Calculated properties

Within r2SCAN meta-GGA, K4GeO4 in P2_1/c is found to have a shear modulus of 10.1 GPa, a Young modulus of 27.8 GPa, a Poisson coefficient of 0.37, a density of 2.93 g/cm^3, a modulus of hydrostatic compression of 36.6 GPa and a universal anisotropy factor AU of 5.7. Within r2SCAN meta-GGA, La2IrAgZn4 in Amm2 is found to have a D(EF) of 0.49 per eV per atom. Within r²SCAN+rVV10, CaFrBr3 in Pm-3m is found to have a formation enthalpy of -2.24 eV atom⁻¹. Within r2SCAN meta-GGA, MgMnCu4Al2 in P4/mmm is found to have a cell volume per atom of 13.4 Å³ per atom. Ca6AsP2Br3 in C2/m was studied in r²SCAN+rVV10, where its cell volume per atom equals 27.0 Å³ per atom. Ga3IrSr4 in Pmm2 was studied in r2SCAN meta-GGA, where its D(EF) equals 0.60 per eV per atom. Y3AuSn3 in C2/m was studied in r2SCAN meta-GGA, where its plasma frequency ωp equals 2.05 eV, its square root of the mean-square Fermi velocity equals 3.23 ×10⁵ m/s, its ρ·λ equals 40.7 ×10⁻¹⁶ Ω m², its ħω_p,min equals 1.73 eV, its ωp,max equals 2.44 eV and its product of resistivity and electron mean free path along the most favourable axis equals 26.3 ×10⁻¹⁶ Ω m². SnInCoLa2 in P4/mmm was studied in r2SCAN meta-GGA, where its computed electronic band gap Eg with SOC included equals 0.00 eV.